{"formula": "breithauptite (NiSb)", "sg": "P63/mmc", "case": "(11-20) surface, 5.9 Å film", "xc": "CHGNet 0.3.0 (machine-learned potential)", "surface energy γ [J/m2]": 0.57}
{"formula": "(100)-oriented LiZr surface", "sg": "P4/nmm, #129", "case": "9.0 Å thick film", "xc": "LDA", "remark": "doubtful: it includes the strain energy of another functional's geometry", "surface energy γ [J/m2]": 1.26}
{"formula": "(001)-oriented VMnO4 surface", "sg": "P2_1/c, #14", "case": "9.8 Å thick film", "xc": "PBE", "surface energy γ [J/m2]": 0.81}
{"formula": "(11-20)-oriented TiZrN2 surface", "sg": "R-3m, #166", "case": "9.4 Å thick film", "xc": "PBEsol", "remark": "doubtful: it includes the strain energy of another functional's geometry", "surface energy γ [J/m2]": 2.76}
{"formula": "(110)-oriented Cu2CoTi surface", "sg": "Pmmm, #47", "case": "6.5 Å thick film", "xc": "MACE-MPA-0 (machine-learned potential)", "surface energy γ [J/m2]": 1.44}
{"formula": "(010)-oriented SnSiO4 surface", "sg": "Cmmm, #65", "case": "12.9 Å thick film", "xc": "PBE", "remark": "doubtful: it includes the strain energy of another functional's geometry", "surface energy γ [J/m2]": 1.02}
{"formula": "HfMoO5", "sg": "Cm", "case": "(010) surface, 5.7 Å film", "xc": "r2SCAN", "surface energy γ [J/m2]": 0.42}
{"formula": "CSi3", "sg": "P3m1", "case": "(11-20) surface, 8.5 Å film", "xc": "PBEsol", "surface energy γ [J/m2]": 0.83}
{"formula": "(110)-oriented B3 zinc(II) oxide surface", "case": "6.4 Å thick film", "xc": "LDA", "surface energy γ [J/m2]": 1.22}
{"formula": "(010)-oriented RuY3 surface", "sg": "Pnma, #62", "case": "4.5 Å thick film", "xc": "r2SCAN", "remark": "doubtful: it includes the strain energy of another functional's geometry", "surface energy γ [J/m2]": 0.91}
{"formula": "(11-20)-oriented B2NP surface", "sg": "R3m, #160", "case": "10.1 Å thick film", "xc": "PBEsol", "remark": "doubtful: it includes the strain energy of another functional's geometry", "surface energy γ [J/m2]": 0.60}
{"formula": "(110)-oriented cubic elpasolite CrKRb2F6 surface", "case": "6.3 Å thick film", "xc": "PW91", "remark": "doubtful: it includes the strain energy of another functional's geometry", "surface energy γ [J/m2]": 0.37}